First-principles data

Formula	Symmetry	System	observed	Theory	Conduction band minimum below the vacuum level [eV]
(110)-oriented B1 barium telluride surface	-	12.5 Å film	BaTe (cubic, Fm-3m): electron affinity 1.43 eV (298 K)	HSE06@PBE	2.36
Ta2O5	Cmmm	(010) surface, 13.1 Å film	Ta2O5 (phase not stated): electron affinity 3.3 eV	PBE	4.64